{"compound": "interstitial N at the asymmetric 70° grain boundary (10 -6 -4 1)/(8 -6 -2 -9) in hcp Ru", "system": "site ranked 92 of 130 from the most stable by a learned potential, 0.99 solute atoms per nm²", "method": "PBEsol", "remark": "not checked against measurements", "solute segregation energy with respect to the most stable solute site in bulk Ru (negative for attraction) [eV]": -0.43}